| crystal | case | method | remark | σAC (2D stress along armchair, positive for tension) [N/m] | 2D stress σ along the zigzag direction (σ > 0 for tension) [N/m] |
|---|---|---|---|---|---|
| SnS-structured monolayer GeS | biaxial strain: -2%, starting geometry for relaxation: polar | GGA-PBEsol | not checked against measurements | -1.26 | -1.89 |